DFT results

Crystal & Space group & Functional & Remark & Result \\
\hline
BaAl₂O(BO₃)₂ & R32, no. 155 & r²SCAN & - & average QTAIM atomic volume of Ba 24.1 Å³; average QTAIM atomic volume of Al 3.6 Å³; average QTAIM atomic volume of B 1.6 Å³; average QTAIM atomic volume of O 18.4 Å³ \\
Cs₂ZnSiO₄ & Cmc2₁, no. 36 & r²SCAN shifted to the HSE06 gap & - & na(589 nm) 1.71; refractive index n along [010] at λ = 589 nm 1.70; index of refraction for c-polarized light (589 nm) 1.71 \\
ScZnGaAl & Pmmm & r²SCAN & - & Fermi-level DOS projected onto Sc 3d orbitals (per eV per Sc atom) 0.55; Fermi-level DOS projected onto Zn 3d orbitals (per eV per Zn atom) 0.011; Fermi-level DOS projected onto Ga 4s orbitals (per eV per Ga atom) 0.015; Fermi-level DOS projected onto Ga 4p orbitals (per eV per Ga atom) 0.18; Fermi-level DOS projected onto Al 3p orbitals (per eV per Al atom) 0.19 \\
In₁₀SnS₁₄ & Pm, no. 6 & r²SCAN & - & mean atomic volume 23.8 Å³ per atom \\
TiTaN & P3m1, no. 156 & r²SCAN & - & σ_abs/V for a small spherical nanoparticle in water at λ = 400–700 nm 14 μm²/μm³; σ_abs/V for a small spherical nanoparticle in water at λ = 700–1350 nm 5.0 μm²/μm³ \\
EuYbSn & P6₃/mmc, no. 194 & r²SCAN & - & magnitude of the Eu spin magnetic moment with spin-orbit coupling 7.03 μB; net spin moment μS from a spin-orbit calculation 7.10 μB per formula unit \\
LaPdPt₂Ga₂ & P-3m1, no. 164 & r²SCAN & - & EFG tensor eigenvalue Vzz for La -10.3 ×10²¹ V/m²; EFG asymmetry (La) 0.00; absolute value of the nuclear quadrupole coupling constant of lanthanum 51.3 MHz; highest ν_NQR(La) 11.0 MHz; EFG tensor eigenvalue Vzz for Pd 1.12 ×10²¹ V/m²; EFG asymmetry (Pd) 0.00 \\
K2SrAcO4 & P2/m & r²SCAN & - & Fermi-level DOS projected onto Sr 4d orbitals (per eV per Sr atom) 0.11; Fermi-level DOS projected onto Ac 6d orbitals (per eV per Ac atom) 0.016; Fermi-level DOS projected onto Ac 5f orbitals (per eV per Ac atom) 0.091; Fermi-level DOS projected onto O 2p orbitals (per eV per O atom) 0.79 \\
PdGa₂Al & Cmcm, no. 63 & r²SCAN & - & closest Ga–Ga contact distance 2.50 Å; shortest Pd–Al distance 2.53 Å \\
LaMg₂Au₂Sn₂ & R-3m, no. 166 & r²SCAN & - & formation energy from the elements -0.61 eV atom⁻¹ \\
MgAlO(PO₄) & P2₁/c, no. 14 & r²SCAN+SOC & - & valence-band spin splitting 0.00 meV; valence-band spin-splitting strength αv 0.00 eV Å; conduction-band spin splitting 0.00 meV; conduction-band spin-splitting constant α 0.00 eV Å \\
Ru₂Ga₃ & I4/mmm, no. 139 & r²SCAN & metallic, and in good metals electrons carry most of the heat & electronic part of the thermal conductivity at 300 K derived from the electrical resistivity via the W–F law 31 W m⁻¹ K⁻¹; ratio of bulk modulus to shear modulus 2.58; vl 5.42 km/s; S-wave velocity VS 2.74 km/s; average elastic wave velocity vm 3.07 km/s; Debye temp. 382 K; minimum lattice contribution to the thermal conductivity 1.1 W m⁻¹ K⁻¹ \\
Ca₃Tl & Fm-3m, no. 225 & r²SCAN & - & interband ε2 at 0.5 eV 26; interband ε2 at 0.75 eV 19; interband ε2 at 1 eV 39; interband ε2 at 1.25 eV 38; interband ε2 at 1.5 eV 29; interband ε2 at 2 eV 17 \\
Sc₂IrPtIn₄ & Amm2, no. 38 & r²SCAN & - & C11 146 GPa; C12 84.3 GPa; C13 74.3 GPa; C22 108 GPa; C23 94.3 GPa; C33 143 GPa \\
Cs3Mn2Br7 & I4/mmm & r²SCAN+U+rVV10 & - & average QTAIM atomic volume of Cs 38.0 Å³; average QTAIM atomic volume of Mn 12.2 Å³; average QTAIM atomic volume of Br 37.3 Å³ \\
BaNi₂Cu & R-3m, no. 166 & r²SCAN & - & magnetic moment 0.00 Bohr magnetons per atom \\
MgMoNi₆ & P4/mmm, no. 123 & r²SCAN & - & absolute value of the nuclear quadrupole coupling constant of molybdenum 1.08 MHz; highest ν_NQR(Mo) 0.325 MHz \\
Li₄CrF₇ & F-43m, no. 216 & HSE & - & largest sphere-integrated Cr moment magnitude 2.46 μB \\
DyHI₂ & R3m, no. 160 & r²SCAN+rVV10 & - & formation energy from the elements -1.40 eV atom⁻¹ \\
Rb₂Mn₂USe₆ & C2/m, no. 12 & r²SCAN+rVV10 & - & average QTAIM atomic volume of Rb 28.6 Å³; average QTAIM atomic volume of Mn 12.0 Å³; average QTAIM atomic volume of U 19.5 Å³; average QTAIM atomic volume of Se 34.2 Å³ \\
ordered SrIn₀.₅Ga₀.₅ & P4/mmm, no. 123 & r²SCAN & - & interband ε2 at 3 eV 5.1; interband ε2 at 5 eV 4.7 \\
Ta₂PtSe₆ & C2/m, no. 12 & r²SCAN+rVV10 & - & mean Bader charge on platinum atoms -0.06 e; mean Bader charge on tantalum atoms 1.82 e; mean Bader charge on selenium atoms -0.60 e \\
C₁₂H₁₂BIN₂O₃ & P-1, no. 2 & r²SCAN+rVV10 & - & 2p orbital population per O atom (occupied states) 4.9; mean energy of the filled oxygen 2p states measured from the valence band edge -3.75 eV; 2p orbital population per N atom (occupied states) 3.8; mean energy of the filled nitrogen 2p states measured from the valence band edge -4.91 eV; 5p orbital population per I atom (occupied states) 5.0; mean energy of the filled iodine 5p states measured from the valence band edge -1.39 eV \\
orthorhombic perovskite NaMgH₃ & - & r²SCAN & - & C44 35.9 GPa; C55 25.3 GPa; C66 37.5 GPa \\
SrAgIn₅ & P4/mmm, no. 123 & r²SCAN & - & interband ε2 at 0.5 eV 75; interband ε2 at 0.75 eV 57; interband ε2 at 1 eV 47; interband ε2 at 1.25 eV 39; interband ε2 at 1.5 eV 31; interband ε2 at 2 eV 17 \\
Ti₄CuAlN₂ & P-6m2, no. 187 & r²SCAN & - & resistivity–mean free path product along the worst axis 24.0 ×10⁻¹⁶ Ω m² \\
Rb₂ZnI₄ & P2₁/m, no. 11 & r²SCAN+rVV10 & - & 4p orbital population per Rb atom (occupied states) 6.0; mean energy of the filled rubidium 4p states measured from the valence band edge -10.02 eV; 3d orbital population per Zn atom (occupied states) 10; mean energy of the filled zinc 3d states measured from the valence band edge -6.03 eV; 5p orbital population per I atom (occupied states) 5.6; mean energy of the filled iodine 5p states measured from the valence band edge -1.20 eV \\
Hf₄RhAg & P4/mmm, no. 123 & r²SCAN & - & shortest Hf–Rh distance 2.82 Å; shortest Hf–Ag distance 3.00 Å \\
Sr₂CuGe₂O₇ & P-42₁m, no. 113 & r²SCAN & - & EFG tensor eigenvalue Vzz for Sr -7.77 ×10²¹ V/m²; EFG asymmetry (Sr) 0.11; absolute value of the nuclear quadrupole coupling constant of strontium 57.3 MHz; highest ν_NQR(Sr) 9.54 MHz; EFG tensor eigenvalue Vzz for Cu -20.7 ×10²¹ V/m²; EFG asymmetry (Cu) 0.00 \\
BaCu₂F₈ & I422, no. 97 & r²SCAN & - & splitting of the top two valence bands 0.00 eV \\
Cu₅AuGe & Cmmm, no. 65 & r²SCAN & - & closest Cu–Cu contact distance 2.52 Å; shortest Cu–Ge distance 2.52 Å; shortest Cu–Au distance 2.61 Å \\
Ag₆SiF₁₂ & R-3, no. 148 & r²SCAN & - & modulus of elasticity in shear 6.5 GPa; Young's modulus (Y) 18.9 GPa; Poisson's ratio ν 0.45; density ρ 5.49 g/cm^3; bulk modulus 60.9 GPa; universal anisotropy 1.6 \\